Simulation summary

Calculations on the reaction O-H* + SiMe3(OMe) → O-SiMe3* + MeOH (SiMe3(OMe) = methoxytrimethylsilane) on a-SiO2 with an OH site density of 4.1 sites/nm² (simulation cell cross-section 1.45 nm²) with optB88-vdW//r2SCAN+rVV10 (remark: r2SCAN+rVV10 missed its lab check on barriers; one patch of a glass that a learned potential made; the slab has a lower form) yield an activation energy from the adsorbed state of 1.50 eV and an E_TS relative to the separated reactants of 0.25 eV. With HSE06-D3(BJ)//r2SCAN+rVV10 with a CCSD(T) cluster correction, we obtain for the etch step (*Si)GeH2F → *SiF + GeH2(g) (GeH2 leaving) on slab of Si(111) whose top-layer atoms are each capped with one H (supercell cross-section 1.15 nm²) (remark: r2SCAN+rVV10 missed its lab check on barriers; the products lie above the transition state; the saddle covers only part of the step) a reaction barrier of 1.60 eV and a max(E_later − E_earlier) over all pairs of states on the reaction pathway, desorption included of 1.60 eV.